Ru3Rh (Pmm2) / DFT-HSE06 / theoretical band-gap energy: 0.00 eV